With MACE-MPA-0 (machine-learned potential), we obtain for WV2 (I4/mmm, No. 139) an E_form of -0.05 eV atom⁻¹.

Calculations on chalcopyrite AGSe (+2.4% uniaxial strain along [110], other dimensions held) with GGA-PBEsol yield a strain energy per atom of 4.028 meV atom⁻¹ and a uniaxial stress (+ tensile, − compressive) of 2.171 GPa.